r2SCAN run on 3C-silicon carbide, B–H defect pair (B_C–Hᵢ), 3C polytype, charge 0, C2v symmetry, atom: the defect's B, with 1 H and 4 Si as neighbours finished: on-site force constant (stiffest axis, with all other atoms held) = 38.7 eV/Å², on-site force constant (middle axis, with all other atoms held) = 25.8 eV/Å², on-site force constant (softest axis, with all other atoms held) = 15.3 eV/Å²
PBEsol run on Q³ α-cristobalite SiO₂(101) surface (4.9 SiOH nm⁻²), band of the rock of CH3 bonded to N (mixed with the antisymmetric N-C stretch of CH3 bonded to N; the 2nd highest in wavenumber of 3 such; 8 modes per cell) at the reacting site after the step O-H* + Mo(NMe2)4 → O-Mo(NMe2)3* + HNMe2, 1.6 nm² cell (remark: not checked against measurements; the product may have lower forms; rough, from few k-points) finished: infrared intensity (per cell, summed over both in-plane directions) = 39 km/mol
PBEsol ΔSCF on r2SCAN+rVV10 geometries run on clean C54 TiSi₂(001) surface, C atom (bonded to 2 H, O and C; one of 4 alike) of intact adsorbed Si(OEt)4, coverage 0.64 per nm² (remark: its lab check passed, but had no case like this; the thin slab distorts; the surface is metastable, as it has a lower form) finished: core-level C 1s binding energy (from the Fermi level, calibrated to one measured line) = 286.55 eV
ωB97M-V/SMD//B3LYP-D4 run on TS3 structure for aqueous HF₂⁻ cleavage of the Si-Si bond of the silicon cluster model SiH(SiH₃)₂-SiH₃, 6 further explicit waters, etchant at 1 mol/L, associative path; at this point: 2 H transfers finished: Si-Si Wiberg bond order (bond to the leaving group) = 0.04, intrinsic atomic orbital charge on the central Si = 0.68 e, intrinsic atomic orbital charge on the leaving Si = -0.02 e
rev-vdW-DF2//r2SCAN+rVV10 run on initially bare rutile SnO2(110), after replacing 0.8 O per nm² by S, 1.29 nm² cell (remark: sensitive to the slab's thickness) finished: shift of the vacuum level from the unmodified surface (against the potential deep in the slab) = -0.01 eV
r2SCAN with HSE06 band edges run on GaAl₃P₄ (space group P4̄3m), Sb replacing Ga (Sb_Ga), an ordered alloy, with the pure elements as reservoirs (remark: not checked against measurements) finished: formation energy with Fermi level in mid gap = 2.64 eV, most stable charge with Fermi level in mid gap = 1 e
RPBE on rescaled r2SCAN geometries run on tungsten disilicide (space group I4/mmm), bound F–vacancy pair, with the vacancy on the Si site,, F next to 1 W and 4 Si, including the vacancy's formation, F taken from HF with release of H2, removed Si referred to the pure element (remark: not checked against measurements; vacancy energies converge slowly with the cell's size in this crystal) finished: solution energy (without zero-point energy) = 3.51 eV, solution energy (with zero-point energy from r2SCAN) = 3.45 eV
r2SCAN+rVV10//rev-vdW-DF2 run on dissociation of adsorbed IrCl(CO)₃ into adsorbed Ir(CO)₃ and Cl on B-precovered Ir(111) (21.3 B atoms per nm²), 1.03 nm² cell (remark: the same calculation in rev-vdW-DF2 missed its lab check on clean surfaces' barriers; the surface itself rearranges; the layer rearranges into a higher form than its reference, and a lower one may exist; the search may have missed a lower arrangement of the layer; no saddle, as the path falls straight to the products) finished: energy of the proposed path's top relative to the gas-phase reactant = -2.66 eV